{"formula": "Bi2InSbTe6", "case": "freestanding sheet, under an in-plane biaxial strain of +1%", "xc": "optB88-vdW", "remark": "doubtful", "ionization energy [eV]": 5.3}
{"formula": "CaCdCl4 (calcium cadmium chloride)", "case": "freestanding sheet, +3% in-plane uniaxial strain perpendicular to the shortest lattice vector, other dimensions fixed", "xc": "DFT (PBE)", "ionization energy [eV]": 8.0}
{"formula": "zirconium triselenide", "case": "freestanding sheet, under an in-plane biaxial strain of +1.6%", "xc": "optB86b-vdW", "ionization energy [eV]": 5.6}
{"formula": "molybdenum ditelluride", "case": "freestanding sheet", "xc": "revPBE+SOC", "ionization energy [eV]": 4.6}
{"formula": "InGaSe2 (indium gallium selenide)", "case": "freestanding sheet", "xc": "rev-vdW-DF2", "remark": "doubtful", "ionization energy [eV]": 6.2}
{"formula": "gold(I) bromide", "case": "freestanding sheet", "xc": "DFT (PBE)", "ionization energy [eV]": 5.5}
{"formula": "germanium monosulfide", "case": "freestanding sheet", "xc": "HSEsol", "ionization energy [eV]": 4.9}
{"formula": "arsenic trisulfide", "case": "freestanding sheet, cell parameters taken from As2Se3", "xc": "RPBE+D3", "ionization energy [eV]": 5.7}
{"formula": "MoSeTe", "case": "freestanding sheet, under an in-plane biaxial strain of +1.5%", "xc": "DFT (PBEsol)", "remark": "doubtful", "ionization energy [eV]": 5.0}
{"formula": "Sb4Se3S3", "case": "sheet", "xc": "DFT (PBEsol)", "remark": "doubtful", "ionization energy [eV]": 5.0}
{"formula": "SnGeBi4Te8", "case": "freestanding sheet, uniaxial strain of +2% parallel to the shortest primitive vector, no Poisson relaxation", "xc": "DFT (PBE)", "ionization energy [eV]": 4.2}
{"formula": "Ga4TeSe2S", "case": "sheet", "xc": "HSE06@PBE", "remark": "doubtful", "ionization energy [eV]": 5.7}
{"formula": "ZrTiSn2S8 (zirconium titanium tin sulfide)", "case": "freestanding sheet", "xc": "LAK", "ionization energy [eV]": 7.0}
{"formula": "NiAsS3", "case": "freestanding sheet", "xc": "DFT (PBEsol)", "ionization energy [eV]": 4.9}
{"formula": "WMoS4 (tungsten molybdenum sulfide)", "case": "freestanding sheet, under an in-plane biaxial strain of -1%", "xc": "DFT (PBE)", "ionization energy [eV]": 5.8}
{"formula": "GaSBr", "case": "freestanding sheet, cell parameters taken from CrSBr", "xc": "PW91", "ionization energy [eV]": 6.0}